Task: estimate the RPBE on rescaled r2SCAN geometries result for Cl trapped at a vacancy of N in tantalum nitride (space group P$\bar{6}$m2, #187) (Cl next to 6 Ta and 8 N, including the vacancy's formation, Cl taken from Cl2 gas, removed N referred to the pure element) (remark: not checked against measurements).
Answer: energy of solution ΔE$_{sol}$ (ZPE not included) 5.47 eV and energy of solution corrected for zero-point vibrations using r2SCAN frequencies 5.54 eV

Task: estimate the RPBE on rescaled r2SCAN geometries result for P in an interstitial position in intermetallic Mo$_{3}$Al (space group Pm$\bar{3}$n, #223) (most stable site, P next to 3 Mo and 2 Al, host Mo displaced off the lattice sites, P taken from PH3 with release of H2) (remark: not checked against measurements).
Answer: energy of solution ΔE$_{sol}$ (ZPE not included) 4.17 eV and energy of solution corrected for zero-point vibrations using r2SCAN frequencies 4.02 eV

Q: What does optB86b-vdW on r2SCAN geometries give for Fe in an interstitial position in tantalum nitride (Ta$_{4}$N$_{5}$) (space group I4/m, #87) (remark: not checked against measurements)?
A: The dissolution energy of Fe, referenced to bulk Fe is 1.94 eV.

Q: What does r²SCAN give for Zn on the Si site in cobalt disilicide (space group Fm$\bar{3}$m, #225) (remark: not checked against measurements)?
A: The Zn impurity formation energy, referenced to bulk Zn and bulk Si is 1.35 eV.

Q: What does r²SCAN give for Cl trapped at a vacancy of N in dititanium nitride (space group P4$_{2}$/mnm, #136) (Cl next to 6 Ti, including the vacancy's formation, Cl taken from Cl2 gas, removed N referred to the pure element) (remark: not checked against measurements)?
A: The energy of solution ΔE$_{sol}$ (ZPE not included) is 4.15 eV and the solution energy E$_{sol}$ including zero-point energy is 4.21 eV.

Q: What does PBEsol on r2SCAN geometries give for Nb on the Pt site in platinum dialuminide (space group Fm$\bar{3}$m, #225) (remark: not checked against measurements)?
A: The Nb impurity formation energy, referenced to bulk Nb and bulk Pt is 4.69 eV.

Q: What does r²SCAN give for H trapped at a vacancy of Mo in MoSi2 (space group I4/mmm) (H next to 1 Si, including the vacancy's formation, H taken from H2 gas, removed Mo referred to the pure element) (remark: not checked against measurements; vacancy energies converge slowly with the cell's size in this crystal)?
A: The energy of solution ΔE$_{sol}$ (ZPE not included) is 4.57 eV and the solution energy E$_{sol}$ including zero-point energy is 4.61 eV.

Q: What does PBEsol on r2SCAN geometries give for Hf on the Si site in rhodium silicide (space group Pnma, #62) (remark: not checked against measurements)?
A: The Hf impurity formation energy, referenced to bulk Hf and bulk Si is 1.55 eV.